Computed values

D019 WIr3 (P63/mmc) by LDA (remark: doubtful) => density of states within about 0.2 eV of the Fermi level 0.611 states/eV per atom
ZrW2S6 (C2/m) by LDA => density of states within about 0.2 eV of the Fermi level 0.284 states/eV per atom
BaMgTl₃ intermetallic (I-4m2, #119) by r2SCAN => density of states within about 0.2 eV of the Fermi level 0.364 states/eV per atom
Pt₄AuCuSn₂ intermetallic (Amm2, #38) by HSE06 => density of states within about 0.2 eV of the Fermi level 0.263 states/eV per atom
MoVS2Se2 (P3m1) by LDA => density of states within about 0.2 eV of the Fermi level 0.430 states/eV per atom, spin polarisation near the Fermi level -22.02 %, largest spin moment on one atom 0.584 μB
ordered MgCd₁.₅Zn₀.₅Sc (P-4m2, #115) by SG4 => density of states within about 0.2 eV of the Fermi level 0.375 states/eV per atom
Zr₃Pt₂RhZn₃ intermetallic (P-62m, #189) by r2SCAN+SOC => density of states within about 0.2 eV of the Fermi level 0.640 states/eV per atom
rock-salt InP (Fm-3m), -2.25% uniaxial strain along [111] by HSE06 => density of states within about 0.2 eV of the Fermi level 0.429 states/eV per atom, mean Fermi velocity 7.690 10⁵ m/s, energy relative to the unstrained cell 2.694 meV/atom, uniaxial stress, positive in tension -2.047 GPa
epsilon-iron by PBEsol => density of states within about 0.2 eV of the Fermi level 1.163 states/eV per atom, mean Fermi velocity 3.717 10⁵ m/s, elastic constant C12 195.1 GPa, elastic constant C13 164.0 GPa, elastic constant C44 193.0 GPa
ZrAuIn intermetallic (P6₃mc, #186) by rev-vdW-DF2 => density of states within about 0.2 eV of the Fermi level 0.306 states/eV per atom
ordered In₀.₅Ga₀.₅Bi (P-4m2, #115), in the unit cell of InGaSb₂ by r2SCAN => density of states within about 0.2 eV of the Fermi level 0.042 states/eV per atom
VRu intermetallic (Cmmm, #65) by r2SCAN => density of states within about 0.2 eV of the Fermi level 1.453 states/eV per atom, mean Fermi velocity 2.840 10⁵ m/s
strontium palladium gold nitride Sr₂PdAuN (P4/mmm, #123) by r2SCAN => density of states within about 0.2 eV of the Fermi level 0.235 states/eV per atom, Drude plasma energy (in the basal plane) 1.271 eV, resistivity times mean free path, ρλ (mean over directions) 64.00 10⁻¹⁶ Ω m², resistivity times mean free path, ρλ (in the basal plane) 95.96 10⁻¹⁶ Ω m²
ordered Fe₃Sn₀.₅Ge₀.₅ (P4/mmm, #123) by PBEsol => density of states within about 0.2 eV of the Fermi level 0.826 states/eV per atom, spin polarisation near the Fermi level -65.17 %, shear modulus (Hill average) 65.89 GPa, Young's modulus (Hill average) 177.4 GPa, elastic constant C11 242.5 GPa, elastic constant C12 160.7 GPa
BaAsF (Cmcm, #63), (001) in-plane biaxial strain of +2%, no out-of-plane cell relaxation by r2SCAN (remark: doubtful) => density of states within about 0.2 eV of the Fermi level 0.169 states/eV per atom
palladium platinum silicide PdPtSi (F-43m, #216) by revTPSS => density of states within about 0.2 eV of the Fermi level 0.456 states/eV per atom, mean Fermi velocity 6.314 10⁵ m/s
Ba₂SrAg intermetallic (P4mm, #99) by vdW-DF3-opt2 => density of states within about 0.2 eV of the Fermi level 1.013 states/eV per atom, mean Fermi velocity 3.040 10⁵ m/s
Au₃Zn₂Al intermetallic (Cmmm, #65), under 10 GPa by HSE06 => density of states within about 0.2 eV of the Fermi level 0.160 states/eV per atom
indium(I) selenide (In₂Se) (P-3m1, #164) by HSE06 => density of states within about 0.2 eV of the Fermi level 0.258 states/eV per atom, mean Fermi velocity 8.701 10⁵ m/s
MnCo5Sb (P4/mmm) by HSE06 => density of states within about 0.2 eV of the Fermi level 0.376 states/eV per atom, spin polarisation near the Fermi level -20.09 %, largest spin moment on one atom 3.979 μB
Rh₅Cd intermetallic (P4/mmm, #123), [110] axis strained uniaxially by +1.2% by optB86b-vdW => density of states within about 0.2 eV of the Fermi level 1.351 states/eV per atom
ZrVAl₂ intermetallic (P4/mmm, #123) by r2SCAN => density of states within about 0.2 eV of the Fermi level 0.616 states/eV per atom, Drude plasma energy (mean over directions) 4.633 eV, Drude plasma energy (in the basal plane) 4.663 eV, Drude plasma energy (along c) 4.572 eV, resistivity times mean free path, ρλ (mean over directions) 12.27 10⁻¹⁶ Ω m², resistivity times mean free path, ρλ (in the basal plane) 11.86 10⁻¹⁶ Ω m²
HfTiMoPt intermetallic (P4mm, #99) by LDA => density of states within about 0.2 eV of the Fermi level 0.665 states/eV per atom, mean Fermi velocity 3.487 10⁵ m/s
ScRuCoIn intermetallic (F-43m, #216) by rev-vdW-DF2+SOC => density of states within about 0.2 eV of the Fermi level 1.176 states/eV per atom
Ta₃W intermetallic (Cmcm, #63), in the unit cell of V₃W by HSE06 (remark: doubtful: this method may have relaxed the cell to another structure than the given one) => density of states within about 0.2 eV of the Fermi level 0.554 states/eV per atom
V₂Hf₂CN₃ (P4/mmm, #123) by r2SCAN+SOC => density of states within about 0.2 eV of the Fermi level 0.346 states/eV per atom, largest orbital moment on one atom, in size 0.010 μB
V2Pb (I4/mmm), on the lattice of Ta2Pb by r2SCAN => density of states within about 0.2 eV of the Fermi level 0.827 states/eV per atom, mean Fermi velocity 2.752 10⁵ m/s
MgIn₃ intermetallic (Pm-3m, #221) by HISS+SOC => density of states within about 0.2 eV of the Fermi level 0.308 states/eV per atom
Pd (R-3m) by AM05 => density of states within about 0.2 eV of the Fermi level 2.306 states/eV per atom, mean Fermi velocity 2.261 10⁵ m/s, energy relative to the fcc structure 28.61 meV/atom
LaSiAl₃ (I4mm, #107), in the unit cell of LaGaAl₃ by r2SCAN => density of states within about 0.2 eV of the Fermi level 0.397 states/eV per atom, Drude plasma energy (mean over directions) 4.673 eV, Drude plasma energy (in the basal plane) 4.370 eV, Drude plasma energy (along c) 5.226 eV, resistivity times mean free path, ρλ (mean over directions) 16.02 10⁻¹⁶ Ω m², resistivity times mean free path, ρλ (in the basal plane) 18.51 10⁻¹⁶ Ω m²
C54 titanium disilicide (Fddd, #70), (010) in-plane biaxial strain of +2%, no out-of-plane cell relaxation by HSE06 => density of states within about 0.2 eV of the Fermi level 0.296 states/eV per atom
1T-niobium ditelluride, [11-20] axis strained uniaxially by +2.25% by r2SCAN+rVV10 => density of states within about 0.2 eV of the Fermi level 0.648 states/eV per atom, mean Fermi velocity 4.400 10⁵ m/s, energy relative to the unstrained cell 4.050 meV/atom, uniaxial stress, positive in tension 2.088 GPa